DFT results

According to r²SCAN+rVV10, lone In atom on a substrate-free h-BN monolayer with a four-atom hole left by taking out one N and its three nearest neighbours (remark: not checked against measurements; the atom falls into the opening, which then holds it; leaving the opening costs more) has a through-sheet diffusion barrier from where the atom lands of 0.00 eV.

According to r²SCAN+rVV10, one Ga atom on free-standing monolayer 1H-WS2 with a vacancy of one W and all its six S neighbours (remark: not checked against measurements; the empty opening is metastable; the atom falls into the opening, which then holds it; leaving the opening costs more) has a through-sheet diffusion barrier from where the atom lands of 0.00 eV.

At the RPBE on r²SCAN+rVV10 geometries level, one Mo atom on free-standing monolayer 1H-MoS2 with two S vacancies, one in each face and as close as they can be, at 2% biaxial tension (remark: not checked against measurements; leaving the opening costs more) shows a through-sheet diffusion barrier from where the atom lands of 2.08 eV.

According to HSE06+rVV10 on r²SCAN+rVV10 geometries, a single Co atom on free-standing graphene with a V_C monovacancy, 4% biaxial tensile strain (remark: not checked against measurements; leaving the opening costs more) has a through-sheet diffusion barrier from where the atom lands of 1.75 eV.

According to RPBE on r²SCAN+rVV10 geometries, single Ti atom on freestanding pristine monolayer 1H-MoS2 (remark: not checked against measurements; assumes that the spin changes freely) has a through-sheet diffusion barrier from where the atom lands of 2.44 eV.

According to HSE06+rVV10 on r²SCAN+rVV10 geometries, one Sn atom on free-standing pristine hexagonal bilayer SiO2 (remark: not checked against measurements) has a through-sheet diffusion barrier from where the atom lands of 1.71 eV.

At the RPBE on rev-vdW-DF2 geometries level, one Ni atom on suspended single-layer 1H-TaS2 with one O substituting for S on the upper side (remark: not checked against measurements) shows an E_a for penetration of the sheet from above, from the landing site of 1.88 eV and a through-sheet diffusion barrier from below, starting at the landing site of 2.39 eV.

According to RPBE on r²SCAN+rVV10 geometries, one Ir atom on free-standing pristine monolayer MoS2 in the 1H phase, under 2% biaxial tension (remark: not checked against measurements) has a through-sheet diffusion barrier from where the atom lands of 2.35 eV.